Calculated properties

We ran r²SCAN+U on Mn2FeAlO6 (P1) and found that its effective mass of holes in a direction inclined at 25° to [01−1] is 0.93 m0, its effective mass of holes in a direction inclined at 2° to [011] is 4.5 m0 and its effective mass of holes in a direction inclined at 23° to [10−1] is 6.0 m0.
When AgCr2O6 (P-1) is calculated with r²SCAN+U, the hole effective mass mh* at 3° from [001] is 1.4 m0, the effective mass of holes in a direction inclined at 5° to [1−10] is 7.1 m0 and the effective mass of holes in a direction inclined at 20° to [110] is 13 m0.
We ran r2SCAN on TaW4Si10 (I4/mmm) and found that its Ta 5d partial density of states at the Fermi level per eV per Ta atom is 0.54, its W 5d partial density of states at the Fermi level per eV per W atom is 0.25 and its Si 3p partial density of states at the Fermi level per eV per Si atom is 0.046.
We ran r²SCAN+rVV10 on Ba3PtSe2 (Immm) and found that its calculated minimum vertical band gap in the presence of SOC is 2.08 eV.